diamond (C), point defect Mg_{C}, neutral charge state, spin moment 2 μ_B, defect density 1×10²⁰ cm⁻³, within the RTA at 300 K / HSE06 (partly with r2SCAN force constants) + T-matrix and Boltzmann transport (remark: the same calculation in r2SCAN missed its lab check; leaves out scattering by the defect's spin or reorientation; rough, as its spin state depends on the k-points; rough, as a distortion around the defect is nearly unstable) / phonon frequency at 50% cumulative lattice thermal conductivity: 13 THz / MFP at the 50% point of the phonon thermal conductivity accumulation function: 78 nm
zinc-blende SiC, point defect Cl_{C}, q = +2, S = 1/2, n_def = 1 × 10²⁰ cm⁻³, T = 300 K, RTA solution, no scattering by free electrons or holes / HSE06 (partly with r2SCAN force constants) + T-matrix and Boltzmann transport (remark: the same calculation in r2SCAN missed its lab check on dopants that give free carriers; the defect's scattering is probably a little low; leaves out scattering by the defect's spin or reorientation; may not be converged in the phonon mesh; from a small supercell, whose images affect the defect strongly) / phonon frequency at 50% cumulative lattice thermal conductivity: 2.4 THz / MFP at the 50% point of the phonon thermal conductivity accumulation function: 2200 nm
gallium arsenide (GaAs), point defect Ir_{Ga}, neutral defects, 1 × 10²⁰ cm⁻³, 300 K, RTA / r2SCAN + T-matrix and Boltzmann transport (remark: this method missed its lab check; rough, as its electronic state depends on the k-points; rough, as its distortion may be an artifact of one k-point) / phonon frequency at 50% cumulative lattice thermal conductivity: 2.5 THz / MFP at the 50% point of the phonon thermal conductivity accumulation function: 45 nm
zinc-blende AlP (F-43m), Ru on Al's site, charge +1, no free-carrier scattering, 1e20 defects/cm³, 300 K, relaxation-time approximation / HSE06 (partly with r2SCAN force constants) + T-matrix and Boltzmann transport (remark: the same calculation in r2SCAN missed its lab check on dopants that give free carriers; the defect's scattering is probably a little low) / phonon frequency at 50% cumulative lattice thermal conductivity: 2.4 THz / MFP at the 50% point of the phonon thermal conductivity accumulation function: 98 nm
beta-Si3N4, point defect C_{N}, 2c (on the threefold axis) N site, charge +1, C relaxed off the site, no free-carrier scattering, 1e20 defects/cm³, 300 K, relaxation-time approximation / r2SCAN + T-matrix and Boltzmann transport (remark: this method missed its lab check on dopants that give free carriers; the defect's scattering is probably a little low; this method makes the pure crystal's conductivity far too high) / phonon frequency at 50% cumulative lattice thermal conductivity: 4.0 THz / MFP at the 50% point of the phonon thermal conductivity accumulation function: 380 nm
zinc-blende GeSi, point defect Sr_{Si}, ordered structure, neutral defect, Sr relaxed off-site, resembling an interstitial–vacancy pair, defect concentration 1×10²⁰ cm⁻³, T = 300 K, RTA / r2SCAN + T-matrix and Boltzmann transport (remark: this method missed its lab check; rough, as its electronic state depends on the k-points; the real, disordered material conducts heat much less well; rough, as an atom is too loosely held to be harmonic; sensitive to a small gap between the defect's levels) / phonon frequency at 50% cumulative lattice thermal conductivity: 1.4 THz / MFP at the 50% point of the phonon thermal conductivity accumulation function: 240 nm
zinc-blende GaSb (F-43m), H on Sb's site, neutral, H relaxed off the site, like an interstitial beside a vacancy, 1e20 defects/cm³, 300 K, relaxation-time approximation / PBEsol (partly with r2SCAN force constants) + T-matrix and Boltzmann transport (remark: the same calculation in r2SCAN missed its lab check; from a small supercell, whose images affect the defect strongly; the host's gap nearly or wholly closes in this functional; rough, as an atom is too loosely held to be harmonic) / phonon frequency at 50% cumulative lattice thermal conductivity: 0.74 THz / MFP at the 50% point of the phonon thermal conductivity accumulation function: 77 nm
indium phosphide (InP), point defect As_{In}, q = +1, S = 1/2, n_def = 1 × 10²⁰ cm⁻³, T = 300 K, RTA solution, no scattering by free electrons or holes / PBEsol (partly with r2SCAN force constants) + T-matrix and Boltzmann transport (remark: the same calculation in r2SCAN missed its lab check on dopants that give free carriers; the defect's scattering is probably a little low; leaves out scattering by the defect's spin or reorientation; from a small supercell, whose images affect the defect strongly) / phonon frequency at 50% cumulative lattice thermal conductivity: 0.99 THz / MFP at the 50% point of the phonon thermal conductivity accumulation function: 300 nm